DFT results

Task: estimate the r2SCAN+rVV10 result for the ligand transfer O* + PCl3 → O-PCl2* + Cl*, which hands Cl to a top Zn atom (originally bonded to 3 O) on wurtzite-type ZnO(10-10), clean surface (1.34 nm^2 surface supercell) (remark: not checked against measurements; a lower path may exist; no saddle was found).
Answer: activation barrier (from the start of the path) 0.00 eV

Task: estimate the r2SCAN+rVV10 result for the etch step Br2(g) → Br (on 1 N) + Br (on 1 Si), with the surface's N-Si parted (Br2 breaking its Br-Br bond) on pristine β-Si3N4(10-10) (supercell cross-section 1.32 nm²) (remark: not checked against measurements; no saddle was found).
Answer: activation barrier (from the start of the path) 0.00 eV

Q: What does RPBE//r2SCAN+rVV10 give for the reaction O-H* + SiH2(NEt2)2 → O-SiH(NEt2)2* + H2 (first ligand exchange) on amorphous SiO2 with 4.1 × 10¹⁴ OH groups/cm² (slab area 1.45 nm² per cell) (remark: r2SCAN+rVV10 missed its lab check on barriers; one patch of a glass that a learned potential made)?
A: The activation barrier (from the adsorbed state) is 1.50 eV, the transition-state energy (relative to the separated reactants) is 1.73 eV, the reverse barrier (from the adsorbed products) is 2.16 eV and the overall barrier (largest rise from any state to a later one, desorption included) is 1.73 eV.

Q: What does optB88-vdW//r2SCAN+rVV10 give for the reaction MoCl5 → MoCl5* (between the inhibitors) at a full inhibitor layer of butanethiol (bound by BuSH → C4H9S* + ½ H2; 5.9 per nm²) on Mo(110) (clean surface) (simulation cell cross-section 1.54 nm²) (remark: not checked against measurements; the adsorbed precursor is ionized, so this holds only at about one per cell; the inhibitors move aside, over an unknown barrier; the top may be a constrained point on the way into the layer)?
A: The activation barrier (from the adsorbed state) is 3.04 eV.

Task: estimate the r2SCAN+rVV10 result for the reaction NH2* + aniline → NHPh* + NH3 (surface group's replacement) on GaN (10-10) surface, NH2:Ga = 1:1 and H:N = 1:1 in the top layer, NH2 on Ga and H on N (periodic surface cell, 0.99 nm²) (remark: not checked against measurements).
Answer: activation barrier (from the adsorbed state) 1.44 eV, transition-state energy (relative to the separated reactants) 0.71 eV, reverse barrier (from the adsorbed products) 1.42 eV and overall barrier (largest rise from any state to a later one, desorption included) 1.44 eV

Q: What does r2SCAN+rVV10 give for the reaction AlMe3 → C3H8Al* + H* (by C-H scission; AlMe3 = trimethylaluminium) on Cu2O(100) surface bearing 5.6 bridging OH groups per nm², representing the native oxide of copper (simulation cell cross-section 1.43 nm²) (remark: this method missed its lab check on barriers; a lower path may exist)?
A: The activation barrier (from the adsorbed state) is 1.33 eV and the transition-state energy (relative to the separated reactants) is -0.11 eV.

Task: estimate the HSE06-D3(BJ)//r2SCAN+rVV10 result for the etch step (*Si)2(*SiH)SiH + HBr(g) → (*Si)2SiHBr + *SiH2 (HBr breaking the Si-Si dimer bond) on Si(100)-(2×1) surface with every surface dimer terminated by one H per atom (1.18 nm^2 surface supercell) (remark: r2SCAN+rVV10 missed its lab check on barriers).
Answer: activation barrier (from the adsorbed state) 1.21 eV, transition-state energy (relative to the separated reactants) 1.02 eV, reverse barrier 2.04 eV and overall barrier (largest rise from any state to a later one) 1.21 eV

Task: estimate the rev-vdW-DF2//r2SCAN+rVV10 result for the reaction O-H* + Ru(PhEt)(Et-chd) → O-Ru(PhEt)(Et-chd·H)* (Ru(PhEt)(Et-chd) = (1-ethyl-1,4-cyclohexadiene)(ethylbenzene)ruthenium) on amorphous Ta2O5 with 4.7 OH per nm² (1.27 nm² cell) (remark: r2SCAN+rVV10 missed its lab check on barriers; a lower path may exist; a structure isn't fully relaxed; one patch of a glass that a learned potential made; the slab has a lower form).
Answer: activation barrier (from the adsorbed state) 0.66 eV and transition-state energy (relative to the separated reactants) -0.60 eV

Q: What does RPBE//r2SCAN+rVV10 give for the reaction SiCl2(g) + H* → SiHCl2* (insertion in a surface bond) at a surface C atom on 4H-SiC(000-1):H (periodic surface cell, 0.98 nm²) (remark: not checked against measurements)?
A: The activation barrier (from the adsorbed state) is 2.09 eV, the transition-state energy (relative to the separated reactants) is 2.26 eV, the reverse barrier is 3.16 eV and the overall barrier (largest rise from any state to a later one) is 2.26 eV.

Q: What does r2SCAN+rVV10 give for the reaction Si-O + NH3 → Si-NH2 + H-O of one molecule with one Si-O bond in glassy Al2SiO5 (at one 1.57 Å bond chosen for a low-energy saddle point, where the Si under attack has 4 O neighbours and the leaving O has 1 Si and 1 Al, its other bond lying at 147° to this one) (remark: barely checked against measurements; a learned potential made the glass; other bonds change too; probably about 0.2 eV too low, to judge by coupled cluster on molecules; the search is unsure in glasses with a metal; includes the molecule's move from another atom, where it may react more easily; the attacked bond doesn't fully break)?
A: The activation barrier (from the molecule's lowest state beside the bond) is 1.47 eV.

Task: estimate the RPBE//r2SCAN+rVV10 result for the reaction CH3* + H* → CH4(g) (recombinative desorption) at two neighbouring rebonded atoms at a step's foot (Ge-CH3 and Ge-H) on otherwise H-covered Si(001)-2×1 with rebonded SB steps (4.73 nm² cell) (remark: r2SCAN+rVV10 missed its lab check on barriers; a state with two lone dangling bonds may have a lower, spin-polarized form).
Answer: activation barrier 2.27 eV and reverse barrier (from the adsorbed products) 1.33 eV

Task: estimate the r2SCAN on r2SCAN+rVV10 geometries result for the reaction Ti-O + H2O → Ti-OH + H-O of one molecule with one Ti-O bond in glassy TiSi2O6 (one bond selected for low ETS, r = 1.75 Å, CN(attacked Ti) = 4 O, CN(leaving O) = 2 Ti, θ(Ti–O–Ti) = 99°) (remark: barely checked against measurements; a learned potential made the glass; other bonds change too; probably about 0.2 eV too low, to judge by coupled cluster on molecules; the search is unsure in glasses with a metal; the attacked bond doesn't fully break).
Answer: activation barrier (from the molecule's lowest state beside the bond) 0.99 eV